DFT results

formula; case; functional; remark; result
(101) surface of α-cristobalite SiO2 with 4.9 Q³ silanols/nm²; "band of the antisymmetric Si-C stretch of CH3 bonded to Si (mixed with the rock of CH3 bonded to Si; skeletal bend at Si bonded to two C, N and O; one mode per cell) at the reacting site after the step O-H* + SiMe3(NEt2) → O-SiMe2(NEt2)* + CH4, simulation cell of 1.6 nm²"; GGA-PBEsol; the product may have lower forms; average length of the stretching bonds 1.859 Å
a free-standing (101) film of 6 cation layers cut from tetragonal (P42/nmc) Hf0.5Zr0.5O2; indexed on a 3.6 × 3.6 × 5.2 Å cell, Hf and Zr in alternate planes, bare, doped with 1 Be for Hf and 1 O vacancy per 45 Å² cell, dopants in the middle layers; LDA on r2SCAN+rVV10 geometries; "not checked against measurements; the doped film is only metastable; includes a rearrangement of a face"; "doping energy per Be atom, wurtzite BeO source and m-HfO2 sink 2.644 eV per Be; absolute change in vacuum-level offset upon doping 0.32 eV"
polar orthorhombic (Pca21) ZrO2 with Ba on 6.25% of the cation sites and compensating vacancies on 3.12% of the O sites; clamped to the polar phase's (001) plane at -2% biaxial strain, in its own lowest orientation, one quasi-random Zr30Ba2O62 cell; r²SCAN; not checked against measurements; calculated band gap (counting any defect levels) 4.22 eV
wet-etch step in which aqueous HF2⁻ breaks the Hf-O bond of the HfO2 cluster model Hf(OH)3-OHf(OH)3; pathway with the entering group first bound to the metal, at 1 M etchant with 3 more explicit waters; PBE0-D3(BJ)/SMD//B3LYP-D4; "this method missed its lab check; the metal has fewer neighbors than in many solids, so may react far more easily than its film; the metal may hold too few waters; ωB97M-V's barriers on metals are below measured ones; forms with a further bridge, which can be much lower, were left out"; "activation free energy at 25 °C (largest rise from the reactants or any earlier minimum) 55.4 kJ/mol; common logarithm of the transition-state theory (TST) rate per bond per second in 1 molar etchant at 25 °C 3.1"